With r²SCAN+D3(BJ), we obtain for mercuric bromide in P42/nmc (-2% (001) biaxial strain) a unit-cell parameter a of 4.106 Å, a unit-cell parameter c of 11.67 Å, a mass density of 6.082 g cm⁻³, a mean nearest-neighbour distance of 2.648 Å, a minimum first-shell distance around Hg of 2.648 Å and a longest Hg bond length in the first coordination shell of 2.648 Å. In the lab, unstrained HgBr2 (rhombic, Cmc21) shows a density of 6.05 g/cm³.
Calculations on Ni2Si in P-62m (at 5 GPa) with PBEsol yield a density of states N(E) averaged over approximately E_F ± 0.2 eV of 0.388 states/eV per atom.
Calculations on InAl5N6 in R3 with HSE06 yield a calculated smallest valence-to-conduction band gap at the same k-point of 4.234 eV.
With PBEsol, we obtain for Fe4Co in R-3m (-1.2% (0001) biaxial strain) (remark: doubtful) a unit-cell parameter a of 2.376 Å, a unit-cell parameter c of 29.64 Å, a mass density of 9.706 g cm⁻³, a mean nearest-neighbour distance of 2.376 Å, a minimum first-shell distance around Fe of 2.376 Å and a longest Fe bond length in the first coordination shell of 2.420 Å.
Calculations on ZrCoSi4 in Amm2 with LDA (remark: doubtful: it includes the strain energy of another functional's geometry) yield an E_form of -0.41 eV/atom.
With PET-OMat-S (machine-learned potential), we obtain for Pd2GeSi in P21/m a K_0 of 133 GPa.
Calculations on InGaN2 in R3m (+0.75% (0001) biaxial strain) with PBEsol yield a unit-cell parameter a of 3.375 Å, a unit-cell parameter c of 16.48 Å, a mass density of 6.512 g cm⁻³, a mean nearest-neighbour distance of 1.998 Å, a minimum first-shell distance around N of 1.921 Å and a longest N bond length in the first coordination shell of 2.169 Å.
With SCAN, we obtain for Sn3S2Se in P-3m1 (keeping the Cd3S2Se lattice) a calculated E_gap of 0.00 eV.
Calculations on PbFe2TiO6 in R3 (on the lattice of PbFe2SnO6) with PBE yield a hole effective mass m_h* harmonically averaged over directions of 1.781 m0 and a largest atomic spin magnetic moment of 3.767 Bohr magnetons.
With MACE-MPA-0 (machine-learned potential), we obtain for a 2D slab of H2MnO2 (ε_biax = +1% in plane) a min. optical phonon freq. at Γ (imag. as negative) of 232.2 cm-1.
Calculations on InAuAlAs3 in Cm with r²SCAN yield an atomic volume of 25.1 Å^3/atom.
Calculations on α-quartz silica in P3221 (+1.2% (0001) biaxial strain) with Vashishta (force field) yield a strain energy of 0.840 meV per atom and an average in-plane stress (σ_xx + σ_yy)/2 (tensile > 0) of 0.873 GPa.
With LDA, we obtain for MnZn3 in Pm-3m (remark: not the ground state) a density of states N(E) averaged over approximately E_F ± 0.2 eV of 0.550 states/eV per atom, a ⟨v_F⟩ of 4.375 10⁵ m/s, a spin polarization near the Fermi level of -0.89 % and a largest atomic spin magnetic moment of 2.341 Bohr magnetons. Measurements on MnZn3 (α) find an ordered moment of 2.5 μB (for Mn, neutron diffraction).
With PET-OMat-S (machine-learned potential), we obtain for In4Al2As3Sb3 in P3m1 (-1.6% uniaxial strain along [11-20]) an atomic volume of 30.7 Å^3/atom.
Calculations on a 2D slab of manganese chromate with PBEsol yield an E_form of -1.75 eV/atom.
With vdW-DF2, we obtain for lanthanum oxyiodide in P4/nmm an E_form of -3.18 eV/atom.
Calculations on VPt2Se4Te2 in P-3m1 (external pressure of 4 GPa) with PBE+D3(BJ) yield a ΔV/V_0 of -5.288 %.
Calculations on MoCrS4 in P-6m2 with PBE (remark: doubtful: the gap is so narrow that the bands may be inverted) yield a hole effective mass m_h* harmonically averaged over directions of 1.089 m0.
Calculations on NaCl-type silver iodide (+0.8% (001) biaxial strain) with GFN1-xTB (tight binding) yield a strain energy of 1.189 meV per atom and an average in-plane stress (σ_xx + σ_yy)/2 (tensile > 0) of 0.793 GPa.
With EAM (force field), we obtain for CsCl-type cobalt aluminide (uniaxial [111] strain of +4.5%) (remark: without LO-TO splitting) a highest phonon wavenumber at q = 0 (without LO–TO splitting) of 382 cm-1.
With Tersoff (force field), we obtain for GeSi3 in Pmn21 (-0.75% biaxial strain in the (001) plane) a min. optical phonon freq. at Γ (imag. as negative) of 134.6 cm-1.
With GLLB-SC, we obtain for CdZnS2 in P3m1 (-2.4% uniaxial strain along [0001]) a calculated smallest valence-to-conduction band gap at the same k-point of 2.842 eV.
Calculations on Pb3Zr2TiO9 in Pm with PBE (remark: doubtful: it includes the strain energy of another functional's geometry) yield an E_form of -2.45 eV/atom.
Calculations on TaV2MoS6 in R3 with PBE (remark: not the ground state) yield a total magnetic moment per atom of 0.31 μB per atom.
Calculations on WCu2Al in Fm-3m with MACE-MPA-0 (machine-learned potential) yield a K_0 of 199 GPa.
With GW (G0W0@PBE), we obtain for wurtzite lithium chloride a calculated E_gap of 8.79 eV. When LiCl (rock salt, Fm-3m) is measured, the band gap is 9.4 eV (mostly low-temperature values).
With WC, we obtain for TiSn3S8 in R-3m a calculated E_gap of 0.48 eV.
Calculations on hcp lithium with PBE yield a density of states N(E) averaged over approximately E_F ± 0.4 eV of 0.469 states/eV per atom.
With PBE, we obtain for Pb3ZrPtS7 in I4mm (remark: doubtful) a density of states N(E) averaged over approximately E_F ± 0.4 eV of 0.237 states/eV per atom.
Calculations on TlAlSe2 in I4/mcm (+1.5% (100) biaxial strain) with LDA yield a strain energy of 2.687 meV per atom and an average in-plane stress (σ_xx + σ_yy)/2 (tensile > 0) of 1.223 GPa.
With PBEsol, we obtain for PtBi2 in P31m (-3% biaxial strain in the (0001) plane) an average in-plane stress (σ_xx + σ_yy)/2 (tensile > 0) of -3.638 GPa.
Calculations on CuFeV4O12 in P-1 (-0.5% uniaxial strain along [100]) with LDA yield a longest O bond length in the first coordination shell of 2.004 Å and a mean transverse normal strain of 0.016 %.